Simulation summary

With r²SCAN shifted to the HSE06 gap + spin-orbit coupling, we obtain for orthorhombic CsTlAg₂Br₄ (cesium thallium silver bromide) (#23) a refractive index extrapolated to infinite wavelength of 1.99, a high-frequency dielectric constant of 3.96, a n(589 nm) of 2.07, a zero-frequency electronic birefringence Δn(0) of 0.096, a Δn(589 nm) of 0.102 and a V_d of 17.
With r2SCAN, we obtain for the 119Sn Mössbauer spectrum of LaMg2Au2Sn2 (R-3m) a Sn isomer shift δ (vs. CaSnO₃ or SnO₂) of 1.89 mm/s and a Sn quadrupole splitting of -0.03 mm/s.
Calculations on monoclinic C₁₄H₁₄Cl₂Sn (#15) with r²SCAN+rVV10 yield a computed lowest direct energy gap with spin–orbit effects of 3.24 eV.
Calculations on tetragonal Nb-Pt-Ga compound Nb₂PtGa (#123) with r2SCAN yield an optical reflectivity R at 450 nm of 58 %, an optical reflectivity R at 550 nm of 60 %, an optical reflectivity R at 633 nm of 63 % and an optical reflectivity R at 650 nm of 64 %.
With r2SCAN, we obtain for cubic Hf-Ir-Pt-Zn compound HfIrPtZn (#216) a Zn 3d orbital occupancy per atom of 10 and a DOS-weighted average of E − E_F over occupied Zn 3d states of -7.59 eV.
With r²SCAN shifted to the HSE06 gap, we obtain for BaEuZr2O6 (P4/mmm) a refractive index for 589 nm light polarised normal to the c axis of 2.12 and a RI at 589 nm (along c) of 2.11.
Calculations on In(TeO3)F (P21/c) with r²SCAN+rVV10 yield an electron mass 36° off the a-axis of 0.85 m_0, an effective electron mass at 36° to the ab-plane normal of 1.8 m_0 and a m_e* along b of 2.6 m_0.
Calculations on triclinic C₁₁H₈Cl₂N₂O₂ (#2) with r²SCAN+rVV10 yield a formation energy per atom of -0.14 eV per atom.